low-density a-InGaZnO4 model with ρ = 5.24 g·cm⁻³, Zn atom (neighbours O at 1.93, 1.93, 1.95 and 2.17 Å; nearest metal Ga at 2.85 Å; 2.53 Å from the defect) at interstitial H (charge +1; as a hydroxyl; nearest metals Ga at 2.5 Å, Zn at 2.5 Å, Zn at 2.9 Å, In at 3.1 Å and In at 3.4 Å) by r2SCAN meta-GGA (remark: such values missed their lab check; a learned potential made the glass) → quadrupole coupling C_Q of ⁶⁷Zn 26.1 MHz, field-gradient asymmetry η 0.16